Task: estimate the PBEsol result for Zn$_4$GeSiO$_8$ (I$\bar{4}$, no. 82) (under uniaxial strain of -0.75% in the [001] direction).
Answer: strain averaged over the two transverse directions 0.337 %

Task: estimate the PBEsol result for wurtzite InP (P6$_3$mc, no. 186) (under uniaxial strain of +1.6% in the [1$\bar{1}$00] direction).
Answer: strain averaged over the two transverse directions -0.432 %

Task: estimate the PBEsol result for trigonal indium gallium aluminum nitride (InGaAl₂N₄) (P3m1) (+0.5% uniaxial strain along [1-100]).
Answer: strain averaged over the two transverse directions -0.128 %

Task: estimate the PBEsol result for A-type Sc$_2$O$_3$ (under uniaxial strain of +3.6% in the [11$\bar{2}$0] direction).
Answer: strain averaged over the two transverse directions -1.388 %

Q: What does PBEsol give for Zr5Al2C3 (R-3m) (-0.8% uniaxial strain along [0001])?
A: The strain averaged over the two transverse directions is 0.160 %.

Q: What does rev-vdW-DF2 give for WMoSe$_3$Te (P3m1, no. 156) (under uniaxial strain of -3% in the [1$\bar{1}$00] direction)?
A: The strain averaged over the two transverse directions is 0.613 %.

Task: estimate the PBE result for Heusler AuCuZn2 (Fm-3m) (-1% uniaxial strain along [111]) (remark: doubtful).
Answer: strain averaged over the two transverse directions 0.367 %

Task: estimate the PBEsol result for ordered Cd$_{0.5}$Zn$_{0.5}$O (P3m1, no. 156) (under uniaxial strain of -1% in the [0001] direction).
Answer: strain averaged over the two transverse directions 0.424 %

Task: estimate the PBE result for V2GaN (P63/mmc) (-2% uniaxial strain along [0001]).
Answer: strain averaged over the two transverse directions 0.763 %

Q: What does PBEsol give for wurtzite GaAs (under uniaxial strain of +1.2% in the [0001] direction)?
A: The strain averaged over the two transverse directions is -0.188 %.

Q: What does PBE give for CsScMo2O8 (P-3m1) (+1% uniaxial strain along [1-100])?
A: The strain averaged over the two transverse directions is -0.355 %.

Q: What does PBEsol give for NiAgIn (P3m1, no. 156) (under uniaxial strain of -2% in the [1$\bar{1}$00] direction)?
A: The strain averaged over the two transverse directions is 0.925 %.

Task: estimate the PBEsol result for MgZn$_3$S$_3$Se (R3m, no. 160) (under uniaxial strain of +0.5% in the [1$\bar{1}$00] direction).
Answer: strain averaged over the two transverse directions -0.153 %

Q: What does PBEsol give for Li$_3$Cu$_3$PAs (P3m1, no. 156) (under uniaxial strain of -1% in the [1$\bar{1}$00] direction)?
A: The strain averaged over the two transverse directions is 0.384 %.

Q: What does PBE give for rutile MgF$_2$ (P4$_2$/mnm, no. 136) (under uniaxial strain of +1.6% in the [110] direction)?
A: The strain averaged over the two transverse directions is -0.230 %.

Task: estimate the PBE result for GeSi$_3$C$_3$Sn (P3m1, no. 156) (under uniaxial strain of -0.8% in the [11$\bar{2}$0] direction).
Answer: strain averaged over the two transverse directions 0.188 %

Task: estimate the PBEsol result for 14H-SiC (under uniaxial strain of -1.6% in the [11$\bar{2}$0] direction).
Answer: strain averaged over the two transverse directions 0.240 %

Q: What does PBEsol give for Al$_3$As$_2$Sb (P3m1, no. 156) (under uniaxial strain of +1.5% in the [0001] direction)?
A: The strain averaged over the two transverse directions is -0.319 %.

Q: What does PBEsol give for Mn2CoPd (P4/mmm) (-1% uniaxial strain along [001])?
A: The strain averaged over the two transverse directions is 0.375 %.

Task: estimate the PBEsol result for ordered Hf$_{0.4}$Zr$_{0.6}$N (R$\bar{3}$m, no. 166) (under uniaxial strain of -1.2% in the [1$\bar{1}$00] direction).
Answer: strain averaged over the two transverse directions 0.358 %

Task: estimate the r2SCAN result for TiNb$_2$CN$_2$ (P3m1, no. 156) (under uniaxial strain of -1.2% in the [11$\bar{2}$0] direction).
Answer: strain averaged over the two transverse directions 0.383 %

Task: estimate the rev-vdW-DF2 result for ordered CuS$_{0.5}$Se$_{0.5}$ (P3m1, no. 156) (under uniaxial strain of -0.5% in the [11$\bar{2}$0] direction).
Answer: strain averaged over the two transverse directions 0.178 %

Q: What does PBE give for Ca$_2$ZnN$_2$ (I4/mmm, no. 139) (under uniaxial strain of -2.4% in the [110] direction)?
A: The strain averaged over the two transverse directions is 0.484 %.

Task: estimate the PBEsol result for VAlO3 (R32) (+3% uniaxial strain along [11-20]).
Answer: strain averaged over the two transverse directions -0.929 %

Q: What does PBEsol give for Lu$_4$IrAuAg$_2$ (R$\bar{3}$m, no. 166) (under uniaxial strain of -2.4% in the [0001] direction)?
A: The strain averaged over the two transverse directions is 0.732 %.

Q: What does r2SCAN give for LaPt5 (P6/mmm) (+1.6% uniaxial strain along [1-100])?
A: The strain averaged over the two transverse directions is -0.492 %.

Task: estimate the LDA result for TaSiC2 (P3m1) (-3% uniaxial strain along [11-20]).
Answer: strain averaged over the two transverse directions 0.669 %

Task: estimate the PBEsol result for scheelite ZrGeO$_4$ (under uniaxial strain of +1.5% in the [001] direction).
Answer: strain averaged over the two transverse directions -0.341 %

Task: estimate the PBE result for ZrNbCN (P4mm, no. 99) (under uniaxial strain of -1.5% in the [001] direction).
Answer: strain averaged over the two transverse directions 0.223 %

Task: estimate the PBEsol result for Co$_4$Hf$_4$Si$_7$ (I4/mmm, no. 139) (under uniaxial strain of -1% in the [001] direction).
Answer: strain averaged over the two transverse directions 0.186 %

Q: What does PBEsol give for PdCu$_7$In$_4$ (P$\bar{3}$m1, no. 164) (under uniaxial strain of -1% in the [11$\bar{2}$0] direction)?
A: The strain averaged over the two transverse directions is 0.500 %.

Q: What does PBEsol give for InAlO$_3$ (R32, no. 155) (under uniaxial strain of -1.5% in the [1$\bar{1}$00] direction)?
A: The strain averaged over the two transverse directions is 0.498 %.